DFT results

r²SCAN+rVV10//rev-vdW-DF2 predicts that dissociation of adsorbed SiH3Cl into adsorbed SiH2Cl and adsorbed H on Ni-terminated δ-Ni2Si(100), axes ordered b < a < c, at a PF3 precoverage of 2.9 nm⁻² (1.05 nm² cell) (remark: the same calculation in rev-vdW-DF2 missed its lab check on clean surfaces' barriers; the layer rearranges into a higher form than its reference, and a lower one may exist) has a reverse activation barrier from the separately adsorbed products of 0.49 eV. RPBE//rev-vdW-DF2 gives the reaction H2O2* → 2 OH* on Mo(110) precovered with 8.9 Cl per nm² (1.12 nm² cell) (remark: the layer rearranges into a higher form than its reference, and a lower one may exist; the barrier may be too high, as the path starts above the reactants' lowest state; the saddle is mainly another motion than the bond's breaking) a reverse activation barrier from the separately adsorbed products of 4.88 eV. rev-vdW-DF2 predicts that the elementary step SiH2I2* → SiHI2* + H* on Mo3Si(110) (Si termination) with CO pre-adsorbed at 3.0 per nm² (1.35 nm² cell) (remark: this method missed its lab check on clean surfaces' barriers) has a reverse activation barrier from the separately adsorbed products of 0.44 eV, an energy of the transition state relative to the gas-phase reactant of -1.69 eV and an energy of the transition state less that on the clean surface, both relative to the gas of 0.08 eV. RPBE//rev-vdW-DF2 gives the reaction HI* → H* + I* on Ru/Si-terminated CsCl-type RuSi(110) precovered with 5.1 I per nm² (0.97 nm² cell) (remark: the layer rearranges into a higher form than its reference, and a lower one may exist) a reverse activation barrier from the separately adsorbed products of 0.50 eV. r²SCAN+rVV10//rev-vdW-DF2 gives the reaction HCHO* → HCO* + H* on Ru(0001) precovered with 3.1 Me-amd per nm² (1.59 nm² cell, Me-amd: N,N'-dimethylacetamidinate) (remark: the same calculation in rev-vdW-DF2 missed its lab check on clean surfaces' barriers; an adsorbed state may be short-lived) a reverse activation barrier from the separately adsorbed products of 0.59 eV.